Simulation summary

Task: estimate the PBEsol result for SnGeBi$_{2}$Te$_{5}$ (Cm, No. 8).
Answer: E$_{f}$ -0.15 eV per atom

Task: estimate the PET-OMat-S (machine-learned potential) result for MnZn$_{4}$ (Im$\bar{3}$m, No. 229) (remark: not the ground state).
Answer: average volume per atom 19.1 Å^3/atom

Task: estimate the PBE result for cubic PbTiO3 (Pm-3m).
Answer: lowest optical-branch frequency at the BZ center (negative for an imaginary mode) -197.5 cm-1

Q: What does CHGNet 0.3.0+D3(BJ) (machine-learned potential) give for tetragonal BTO (P4mm, No. 99) (biaxial ε$_{∥}$ = +1%, (001) plane)?
A: The strain energy per atom is 2.052 meV/atom and the mean in-plane stress (negative in compression) is 2.510 GPa.